## WMoSe2Te2 (space group P3m1), +6.75% shear strain between [11-20] and [0001]
optB88-vdW results
remark: doubtful: the differences between the cells may be largely numerical noise or rounding
mean electron effective mass: 0.61 m_e